HfTiO4 [P-4m2] (on the lattice of HfSnO4) was studied in r2SCAN meta-GGA (remark: doubtful), where its electron effective mass m* equals 1.24 m0.
AlFeHf₂ [P4/mmm, tetragonal] was studied in DFT (PBEsol), where its second-order elastic constant C13 equals 121.3 GPa, its second-order elastic constant C33 equals 143.7 GPa, its second-order elastic constant C44 equals 46.07 GPa, its maximum local spin moment equals 1.158 μ_B, its spin-orbit-induced magnetic anisotropy energy (positive for an easy axis) equals -0.031 meV/atom and its K_MCA (> 0 for an easy axis) equals -0.297 MJ/m³.
Within r2SCAN meta-GGA, C₂H₇N₃O₂ [P-1, triclinic] is found to have an electron effective mass m* of 3.22 m0.
N₃WY [C2/m, monoclinic] was studied in HSE06 hybrid DFT, where its volume equals 14.3 Å³/atom.
rutile tantalum(IV) oxide (-2.4% biaxial strain in the (110) plane) was studied in PET-MAD-S 1.6 (machine-learned potential), where its strain energy Es equals 28.00 meV/atom and its avg. in-plane stress (+ = tension) equals -17.46 GPa.
Within mBJ, Ag₂CaS₂ [I4₁/amd, tetragonal] is found to have a calculated VBM–CBM gap of 2.59 eV.
C₂N₂Se [Cmce, orthorhombic] (at 8 GPa) was studied in r²SCAN+D3(BJ) (remark: without LO-TO splitting), where its highest-frequency Γ mode without LO–TO splitting equals 2300 1/cm.
Br₄C₆F₈N₂O₆ [P-1, triclinic] was studied in PBE0-1/3+SOC, where its calculated VBM–CBM gap equals 5.93 eV.
InLaO₆Pt [P312, trigonal] was studied in OFR2, where its volume equals 14.1 Å³/atom.
Ga₂STe [P3m1, trigonal] (P3m1 order with 33% unlike pairs) was studied in r²SCAN+D3(BJ), where its formation energy from the elements equals -0.54 eV/atom.
Within DFT (PBEsol), chalcopyrite lithium gallium ditelluride is found to have a min. optical phonon freq. at Γ (imag. as negative) of 41.82 1/cm, a ⟨ε∞⟩ of 7.576 and a long-wavelength refractive index n∞ averaged over polarisation directions of 2.752.
Within SevenNet-0 (machine-learned potential), TiTaO4 [Pnc2] is found to have an E − E(P21/c ordering) of 5.213 meV/atom.